First-principles data

Calculations on Mo(N(CH3)2)4 adsorbed on Mo(110) precovered with 9.1 NH per nm² (slab cell with a surface area of 1.75 nm²) with optB88-vdW//rev-vdW-DF2 (remark: the same calculation in rev-vdW-DF2 missed its lab check on clean surfaces; the layer rearranges into a higher form than its reference, and a lower one may exist; an adsorbed state may be short-lived) yield a ΔΔE_ads vs. clean surface (positive = weaker binding) of 2.70 eV.

With optB88-vdW//rev-vdW-DF2, we obtain for IrH(PF3)4 on O-precovered Ir(111) (5.0 O/nm²) (slab cell with a surface area of 1.61 nm²) (remark: the same calculation in rev-vdW-DF2 missed its lab check on clean surfaces; an adsorbed state may be short-lived) a ΔΔE_ads vs. clean surface (positive = weaker binding) of -0.07 eV.

Calculations on SiH4 on Si-terminated tetragonal MoSi2(112) in the presence of preadsorbed oxygen (12.1 × 10¹⁴ atoms/cm²) (slab cell with a surface area of 1.24 nm²) with rev-vdW-DF2 (remark: this method missed its lab check on clean surfaces; the surface itself rearranges; the layer has a lower arrangement that the search missed; may include a further rebuilding of the surface; it binds differently on the clean surface) yield a ΔΔE_ads vs. clean surface (positive = weaker binding) of -0.19 eV.

With optB88-vdW//rev-vdW-DF2, we obtain for Ru(dmpd)2 adsorbed on Ru(0001) precovered with 7.5 NH per nm² (1.59 nm² cell, dmpd: 2,4-dimethylpentadienyl) (remark: the same calculation in rev-vdW-DF2 missed its lab check on clean surfaces; it binds differently on the clean surface) a ΔΔE_ads vs. clean surface (positive = weaker binding) of 0.64 eV.

Calculations on O2 on O-precovered Rh(111) (9.9 O/nm²) (slab cell with a surface area of 1.01 nm²) with optB88-vdW//rev-vdW-DF2 (remark: the same calculation in rev-vdW-DF2 missed its lab check on clean surfaces; the layer rearranges into a higher form than its reference, and a lower one may exist; an adsorbed state may be short-lived; the search may have missed a lower arrangement of the layer) yield a ΔΔE_ads vs. clean surface (positive = weaker binding) of 1.30 eV.

Calculations on Ti(CH3)2Cp2 adsorbed on Si-terminated C54-TiSi2(111) precovered with 17.6 Ti per nm² (slab cell with a surface area of 1.82 nm²) with r²SCAN+rVV10//rev-vdW-DF2 (remark: the same calculation in rev-vdW-DF2 missed its lab check on clean surfaces; the program warned about an electronic state; it may split as it lands; it binds differently on the clean surface) yield a ΔΔE_ads vs. clean surface (positive = weaker binding) of -2.35 eV.

With r²SCAN+rVV10//rev-vdW-DF2, we obtain for atomic H adsorbed on Al/Ni-terminated NiAl(110) precovered with 0.6 Ni(Cp) per nm² (slab cell with a surface area of 1.64 nm²) (remark: the same calculation in rev-vdW-DF2 missed its lab check on clean surfaces; the clean surface's cell may differ in width) a ΔΔE_ads vs. clean surface (positive = weaker binding) of -0.04 eV.

With rev-vdW-DF2, we obtain for Al(Me-amd)(CH3) adsorbed on Al-terminated θ-CuAl2(001) precovered with 8.2 N per nm² (1.46 nm² cell, Me-amd: N,N'-dimethylacetamidinate) (remark: this method missed its lab check on clean surfaces; the surface itself rearranges; the search may have missed a lower arrangement of the layer; may include a further rebuilding of the surface; it binds differently on the clean surface) a ΔΔE_ads vs. clean surface (positive = weaker binding) of -0.82 eV.

With r²SCAN+rVV10//rev-vdW-DF2, we obtain for the Ir(CH2CHCH2)3 adsorbate on the IrAl(110) slab with mixed Al–Ir termination and a pre-existing adlayer of 2.8 CH2CHCH2 units per nm² (slab cell with a surface area of 1.79 nm²) (remark: the same calculation in rev-vdW-DF2 missed its lab check on clean surfaces; it binds differently on the clean surface) a ΔΔE_ads vs. clean surface (positive = weaker binding) of 0.25 eV.